At the PBEsol level, neutral Sn_{Au} (9-fold site) in BaAu2AlSn (space group P4/nmm, tetragonal) (30-atom supercell) (remark: doubtful: a label or description may not fit the structure that was computed) shows a density of states within about 0.4 eV of the Fermi energy of 0.503 states/eV per atom.
According to r²SCAN, a (001) slab of SrMoO4 (space group P2_1/c, monoclinic) (10.5 Å thick layer) has a CBM depth below vacuum of 3.20 eV.
At the PET-OMat-S (machine-learned potential) level, TaCo5 (space group Cmmm, orthorhombic) shows a bulk modulus B0 of 195 GPa.
According to PBEsol, Sr2Zn4In3Ge (space group C222, orthorhombic) has a density of states within about 0.4 eV of the Fermi energy of 0.378 states/eV per atom.
According to TASK, a (110) slab of MgCdTe2 (space group Pmc2_1, orthorhombic) (15.8 Å thick layer) has a calculated minimum direct band gap of 3.104 eV.
At the HSE06 level, N_{O} in Ba2ScAsO6 (space group Fm-3m, cubic) (substituted fraction x = 1/24) shows a calculated max. energy gap near EF of 2.971 eV, a calculated E_gap (HOMO-LUMO) of 0.000 eV, a net magnetic moment of the simulation cell (spin only) of 1 μ_B and a largest on-site spin moment of 0.670 μ_B.
At the HSE06 level, B_{C} (site 2 of 8) in Nb3Ti5C8 (space group R3m, rhombohedral) (12.5% B-doped) shows a density of states within about 0.4 eV of the Fermi energy of 0.182 states/eV per atom.
At the PBEsol level, Ba4ZrTa3O12 (space group R-3m, rhombohedral) shows a ΔEf of -3.00 eV atom⁻¹.
According to MACE-MPA-0 (machine-learned potential), Mg5Sb (space group Cmmm, orthorhombic) has a ΔEf of -0.09 eV atom⁻¹.
At the PBEsol level, Ta2RuCo3Ni2 (space group Cmmm) shows a magnetic moment of 0.23 μ_B/atom.
At the BEEF-vdW level, a (001) slab of CaSe2O5 (space group C2/c, monoclinic) (13.4 Å thick layer) shows a CBM depth below vacuum of 3.10 eV.
According to PBEsol, Ag4Au4Ga2Sb (space group C2/m, monoclinic) (remark: doubtful: the cell and its end members may not have kept one structure) has an enthalpy of mixing ΔH_mix from the C2/m end members Au8Ga2Sb and Ag8Ga2Sb of -31.70 meV atom⁻¹.
At the SevenNet-0 (machine-learned potential) level, TaTi2O6 (space group P-31m) shows a lowest zone-center optical phonon frequency (negative if imaginary) of 116.6 cm^-1.
At the r²SCAN level, the (100) surface of WSi2C3 (space group I-4m2) (7.8 Å film) shows a density of states within about 0.2 eV of the Fermi energy of 0.246 states/eV per atom.
According to optB88-vdW, Mg2Hf2Pt4SbAs3 (space group C2) (remark: doubtful: it includes the strain energy of another functional's geometry) has an enthalpy of mixing ΔH_mix from the I-42d end members MgHfPt2Sb2 and MgHfPt2As2 of 11.47 meV atom⁻¹.
According to LDA, neutral Va_{Sr} in Sr2TiRuO6 (space group Fm-3m, cubic) (40-atom supercell) has a density of states within about 0.4 eV of the Fermi energy of 0.488 states/eV per atom, a spin polarisation of the electronic states near the Fermi level of -1.98 %, a net magnetic moment of the simulation cell (spin only) of 3.261 μ_B and a largest on-site spin moment of 0.504 μ_B.
At the MVS level, Cu4Zn2SiGeSe8 (space group Amm2) shows a strong-absorption edge at α = 10 × 10⁴ cm⁻¹ of 2.161 eV, a power reflection coefficient at 589 nm of 24.99 %, a n(589 nm) of 2.919, a k (589 nm) of 0.454, a n(193 nm) of 2.341 and a k (193 nm) of 1.599.
According to PET-OMat-S (machine-learned potential), Sn_{In} in Zn2In3AlO8 (space group R-3m, rhombohedral) (substituted fraction x = 1/6) has an energy of substitution of 0.72 eV.
According to r²SCAN, ZrSc3Ir6In4 (space group Pm, monoclinic) has a mean bond length at the Sc site for 11-fold coordination of 2.949 Å and a mean bond length at the Zr site for 11-fold coordination of 2.989 Å.
According to LDA, Mo_{Hf} in Ba2YHfO6 (space group Fm-3m, cubic) (substituted fraction x = 1/4) (remark: doubtful: it includes the strain energy of another functional's geometry) has an energy of substitution of 0.02 eV.
According to r²SCAN, Sr2SbSnAs (space group P-1, triclinic) has a cell length a of 4.509 Å, a unit cell dimension b of 7.120 Å and a c-axis length of 11.30 Å.
According to PBEsol+DMFT, neutral Va_{O} (site 3 of 3) in BaCoS2O8 (space group C2/m, monoclinic) (36-atom supercell) has a maximum PM-phase persistent d-shell moment of 2.897 μ_B and a largest unscreened (instantaneous) d-shell local moment of 2.918 μ_B.
At the PET-OMat-S (machine-learned potential) level, Ga substituting for Al in ScAgZnAl (space group F-43m) (1 in 8) shows an energy of substitution of 0.15 eV.
At the PBEsol level, neutral C_{i} in Ti3MoSi4 (space group Pmmm, orthorhombic) (32-site supercell, all Δμ = 0 relative to the elemental phases) shows a defect formation enthalpy ΔHf of 0.75 eV.